Calculated properties

r²SCAN+rVV10 predicts that monoclinic MgLu2TiO6 (P21/c) has a formation energy of -3.63 eV/atom. PBEsol gives the (11-20) surface of LiGeBiTe3 (P3m1) (4.3 Å film) a surface energy of 0.27 J/m2. optPBE-vdW predicts that a neutral Hf vacancy in HfZr2TiN4 (C2/m) (32-atom cell) has a density of states within about 0.4 eV of the Fermi level of 0.297 states/eV per atom. r²SCANh predicts that K substituting for Cs in Cs2MoCl4Br2 (I4/mmm) (1 in 8) (remark: doubtful) has a computed widest gap near the Fermi level of 1.108 eV. PBEsol predicts that tetragonal CsRb3Mg4P4 (I4mm) has a formation energy of -0.64 eV/atom. r2SCAN predicts that a silicon dopant on a titanium site (site 1 of 2) in gamma-Ti3O5 (C2/c) (1 in every 12 substituted) has a density of states within about 0.4 eV of the Fermi level of 0.583 states/eV per atom. PBEsol gives orthorhombic Cr5Fe3 (Cmmm) a formation energy of 0.01 eV/atom. HSE06 predicts that a hafnium dopant on a tin site in stannite-type Cu2ZnSnS4 (with 20% hafnium) has a lattice constant a of 5.446 Å, a lattice constant c of 10.90 Å, a mean distance from the doped site to its 4 nearest neighbours of 2.409 Å and a change in volume per atom of 0.096 %. optB86b-vdW gives the rhombohedral V4W (11-20) surface (R-3m) (slab thickness = 8.5 Å) a density of states within about 0.2 eV of the Fermi level of 1.314 states/eV per atom. rev-vdW-DF2 gives the (110) surface of CrRh8 (I4/mmm) (11.3 Å film) a work function of 5.19 eV. HSE06 predicts that the orthorhombic CaCrO3 (001) surface (Pnma) (slab thickness = 10.5 Å) (remark: not the ground state) has a magnetic moment of 0.40 μB/atom. v2-sregTM predicts that LaAlGe (P63/mmc) (remark: doubtful) has a density of states within about 0.4 eV of the Fermi level of 0.358 states/eV per atom. HSE06 gives CsHgTlCl6 (P312) a computed widest gap near the Fermi level of 3.348 eV and a computed gap between filled and empty levels of 3.348 eV. PBEsol predicts that tetragonal Yb4H4BrCl3 (I4mm) (remark: doubtful: it relaxed to a cell whose proportions differ from the given one's by over 8%) has a bulk modulus of 39 GPa. HSE06 predicts that the monoclinic Ba3Pd2Zn4 (001) surface (C2/m) (slab thickness = 8.8 Å) has a computed band gap of 0.00 eV. AM05 gives tetragonal RuO2 (P42/mnm) a density of states within about 0.4 eV of the Fermi level of 0.680 states/eV per atom. BLYP predicts that a silver dopant on a gold site (5-fold site) in tetragonal Ba2Au3Zn4Ge (P-4m2) (with 6.67% silver) has a density of states within about 0.4 eV of the Fermi level of 0.479 states/eV per atom. TM predicts that a neutral tellurium vacancy defect (next to 1 Ag and 3 Ni) in tetragonal AgNi5Te8 (I-4m2) (28-atom supercell) has a density of states within about 0.4 eV of the Fermi level of 0.610 states/eV per atom. PBEsol gives an indium dopant on a germanium site in tetragonal Co2AlGe (P4/mmm) (1 in every 8 substituted) (remark: doubtful: the cells may be in different spin or electronic states, so their differences needn't come from the stated change) a density of states within about 0.4 eV of the Fermi level of 0.517 states/eV per atom. r2SCAN gives the tetragonal Co4Pt (110) surface (I4/m) (slab thickness = 4.0 Å) a density of states within about 0.2 eV of the Fermi level of 0.745 states/eV per atom, a spin polarisation near the Fermi level of -71.11 % and a largest spin moment on one atom of 2.139 μB. LDA predicts that neutral interstitial tellurium in rhombohedral La2PTe (R3m) (relative to the pure elements, supercell of 28 atoms) (remark: doubtful: it includes the strain energy of another functional's geometry) has a formation energy of 0.15 eV. PBEsol predicts that the hexagonal KCuTe (11-20) surface (P-6m2) (slab thickness = 6.6 Å) has an electron affinity of 2.40 eV. PBEsol gives the hexagonal ZrCuSn (11-20) surface (P-6m2) (slab thickness = 6.6 Å) a density of states within about 0.2 eV of the Fermi level of 0.751 states/eV per atom. HSE06 predicts that the tetragonal Nb4N5 (100) surface (I4/m) (slab thickness = 13.7 Å) (remark: doubtful: the cell may not be fully relaxed) has a work function of 3.00 eV. r2SCAN gives a (0001) film of Fe2Co3 (about 10 Å thick ({111} on the underlying cubic axes), with Mn for the outermost Fe) a magnetic moment of 2.47 μB/atom. PBEsol+DMFT gives the (001) surface of Ca3FeN3 (Cmcm) (7.4 Å film) a computed band gap of 0.00 eV. r2SCAN predicts that the orthorhombic MgPb2SSe2 (100) surface (Imm2) (slab thickness = 8.1 Å) has a mean distance to the nearest neighbour of 2.633 Å, a distance between the film's outermost nuclei of 6.935 Å and a shortest distance between two atoms of 2.411 Å. HSE06 predicts that an iron dopant on a nickel site (site 2 of 3) in trigonal Co3Pd2Ni3 (P3m1) (with 16.7% iron) (remark: doubtful: the cell isn't fully relaxed) has a density of states within about 0.4 eV of the Fermi level of 0.453 states/eV per atom, a spin polarisation near the Fermi level of -46.52 %, a net spin moment of the cell of 20.55 μB and a largest spin moment on one atom of 3.405 μB. PBEsol predicts that the cristobalite-type GeO2 (001) surface (P41212) (slab thickness = 5.4 Å) has a surface energy of 1.57 J/m2. r2SCAN gives monoclinic In2Al2AsSb3 (Cm) a lattice constant a of 7.641 Å, a lattice constant b of 4.413 Å and a lattice constant c of 29.09 Å. PET-OMat-S (machine-learned potential) gives monoclinic Ag2AlGaS2Te2 (C2) a bulk modulus of 44 GPa. PET-OMat-S (machine-learned potential) predicts that monoclinic La2Zn3Ag5 (C2) has a highest zone-centre vibration of the computed cell of 185.6 cm⁻¹.